Simulation summary

With r²SCAN+rVV10, we obtain for amorphous Ge36Te35Se29 (remark: a learned potential made the glass) a mean Born effective charge of germanium of 2.19 e, a mean Born effective charge of selenium of -1.62 e and a mean Born effective charge of tellurium of -0.91 e.
Calculations on In₀.₅₇Zn₀.₂₂Sn₀.₁₃Ga₀.₀₈O₁.₄₆ glass with r²SCAN+rVV10 (remark: a learned potential made the glass) yield a mean Born effective charge of gallium of 3.00 e, a mean Born effective charge of indium of 3.25 e, a mean Born effective charge of oxygen of -2.11 e, a mean Born effective charge of tin of 3.95 e and a mean Born effective charge of zinc of 2.16 e.
With r²SCAN+rVV10, we obtain for In₀.₆₄Zn₀.₂₃W₀.₁₃O₁.₅₈ glass (remark: a learned potential made the glass) a mean Born effective charge of indium of 3.36 e, a mean Born effective charge of oxygen of -2.17 e, a mean Born effective charge of tungsten of 6.08 e and a mean Born effective charge of zinc of 2.19 e.
With r²SCAN+rVV10, we obtain for amorphous Al-Ba-B-O-N (cation ratio Al:Ba:B = 73:22:5, N/(N+O) = 0.47) (remark: a learned potential made the glass) a mean Born effective charge of aluminum of 2.48 e, a mean Born effective charge of boron of 1.49 e, a mean Born effective charge of barium of 2.68 e, a mean Born effective charge of nitrogen of -2.35 e and a mean Born effective charge of oxygen of -2.08 e.
With r²SCAN+rVV10, we obtain for Ge₀.₄S₀.₃₇Si₀.₂₃ glass (remark: a learned potential made the glass) a mean Born effective charge of germanium of 0.61 e, a mean Born effective charge of sulfur of -1.79 e and a mean Born effective charge of silicon of 1.82 e.
With r²SCAN+rVV10, we obtain for amorphous Ge34Sb13Se30Te23 (remark: a learned potential made the glass) a mean Born effective charge of germanium of 2.01 e, a mean Born effective charge of antimony of 2.38 e, a mean Born effective charge of selenium of -2.07 e and a mean Born effective charge of tellurium of -1.64 e.
With r²SCAN+rVV10, we obtain for amorphous B56Si23Ca21 oxide (remark: a learned potential made the glass; the cells have voids) a mean Born effective charge of boron of 2.21 e, a mean Born effective charge of calcium of 2.36 e, a mean Born effective charge of oxygen of -1.64 e and a mean Born effective charge of silicon of 3.21 e.
With r²SCAN+rVV10, we obtain for hafnium lanthanum oxynitride glass (Hf₀.₅₆La₀.₄₄O₁.₂₀₈N₀.₃₈₁) (remark: a learned potential made the glass) a mean Born effective charge of hafnium of 4.62 e, a mean Born effective charge of lanthanum of 4.21 e, a mean Born effective charge of nitrogen of -3.20 e and a mean Born effective charge of oxygen of -2.66 e.
Calculations on amorphous Ge32Se43S25 with r²SCAN+rVV10 (remark: a learned potential made the glass) yield a mean Born effective charge of germanium of 2.44 e, a mean Born effective charge of sulfur of -1.40 e and a mean Born effective charge of selenium of -1.00 e.
With r²SCAN+rVV10, we obtain for amorphous Al41Hf34Si25 oxide (remark: a learned potential made the glass) a mean Born effective charge of aluminum of 2.88 e, a mean Born effective charge of hafnium of 4.59 e, a mean Born effective charge of oxygen of -2.00 e and a mean Born effective charge of silicon of 3.39 e.
Calculations on Ta₀.₃₃Nb₀.₃Ti₀.₂₅Ga₀.₁₂O₂.₂₅ glass with r²SCAN+rVV10 (remark: a learned potential made the glass) yield a mean Born effective charge of gallium of 3.44 e, a mean Born effective charge of niobium of 6.05 e, a mean Born effective charge of oxygen of -2.44 e, a mean Born effective charge of tantalum of 6.07 e and a mean Born effective charge of titanium of 5.00 e.
Calculations on TiHfOx glass (Ti:Hf = 78:22) with r²SCAN+rVV10 (remark: a learned potential made the glass) yield a mean Born effective charge of hafnium of 5.43 e, a mean Born effective charge of oxygen of -2.64 e and a mean Born effective charge of titanium of 5.20 e.
With r²SCAN+rVV10, we obtain for Ti₀.₇₉Pb₀.₂₁Ox glass (remark: a learned potential made the glass) a mean Born effective charge of oxygen of -2.66 e, a mean Born effective charge of lead of 3.43 e and a mean Born effective charge of titanium of 5.11 e.
Calculations on CaO-Al₂O₃-SiO₂-MgO glass (molar ratio 38.3:18.5:36.8:6.5) with r²SCAN+rVV10 (remark: a learned potential made the glass) yield a mean Born effective charge of aluminum of 2.59 e, a mean Born effective charge of calcium of 2.35 e, a mean Born effective charge of magnesium of 2.03 e, a mean Born effective charge of oxygen of -1.78 e and a mean Born effective charge of silicon of 3.01 e.
With r²SCAN+rVV10, we obtain for amorphous Ge44As24Se32 (remark: a learned potential made the glass) a mean Born effective charge of arsenic of -0.47 e, a mean Born effective charge of germanium of 1.62 e and a mean Born effective charge of selenium of -1.91 e.
Calculations on Bi₀.₆₃Pb₀.₃₇O₁.₃₂ glass with r²SCAN+rVV10 (remark: a learned potential made the glass) yield a mean Born effective charge of bismuth of 3.74 e, a mean Born effective charge of oxygen of -2.57 e and a mean Born effective charge of lead of 2.80 e.
With r²SCAN+rVV10, we obtain for B₀.₅₄Si₀.₃₁Ti₀.₁₅O₁.₇₃ glass (remark: a learned potential made the glass) a mean Born effective charge of boron of 2.37 e, a mean Born effective charge of oxygen of -1.69 e, a mean Born effective charge of silicon of 3.46 e and a mean Born effective charge of titanium of 3.98 e.
Calculations on Hf₀.₆₇Si₀.₁₄Ba₀.₁₃Al₀.₀₆O₁.₈₄ glass with r²SCAN+rVV10 (remark: a learned potential made the glass) yield a mean Born effective charge of aluminum of 2.89 e, a mean Born effective charge of barium of 2.82 e, a mean Born effective charge of hafnium of 4.75 e, a mean Born effective charge of oxygen of -2.28 e and a mean Born effective charge of silicon of 3.44 e.
With r²SCAN+rVV10, we obtain for amorphous Zr56Ti23Al21 oxide (remark: a learned potential made the glass) a mean Born effective charge of aluminum of 3.12 e, a mean Born effective charge of oxygen of -2.44 e, a mean Born effective charge of titanium of 4.74 e and a mean Born effective charge of zirconium of 5.17 e.
With r²SCAN+rVV10, we obtain for Te₀.₆Si₀.₂₃As₀.₁₇ glass (remark: a learned potential made the glass) a mean Born effective charge of arsenic of 0.32 e, a mean Born effective charge of silicon of 1.76 e and a mean Born effective charge of tellurium of -0.76 e.
Calculations on Se₀.₇₂Ge₀.₂₈ glass with r²SCAN+rVV10 (remark: a learned potential made the glass) yield a mean Born effective charge of germanium of 2.35 e and a mean Born effective charge of selenium of -0.91 e.
With r²SCAN+rVV10, we obtain for Zn₀.₅₈Ga₀.₂₄Mg₀.₁₈O₁.₁₂ glass (remark: a learned potential made the glass) a mean Born effective charge of gallium of 2.76 e, a mean Born effective charge of magnesium of 2.04 e, a mean Born effective charge of oxygen of -1.98 e and a mean Born effective charge of zinc of 2.05 e.
Calculations on silicon lanthanum oxynitride glass (Si₀.₇₆La₀.₂₄O₁.₄₁₄N₀.₃₁) with r²SCAN+rVV10 (remark: a learned potential made the glass) yield a mean Born effective charge of lanthanum of 3.90 e, a mean Born effective charge of nitrogen of -2.25 e, a mean Born effective charge of oxygen of -1.91 e and a mean Born effective charge of silicon of 3.24 e.
Calculations on In₀.₅₇Mg₀.₃Al₀.₁₃O₁.₃₅ glass with r²SCAN+rVV10 (remark: a learned potential made the glass) yield a mean Born effective charge of aluminum of 2.69 e, a mean Born effective charge of indium of 3.14 e, a mean Born effective charge of magnesium of 2.05 e and a mean Born effective charge of oxygen of -2.03 e.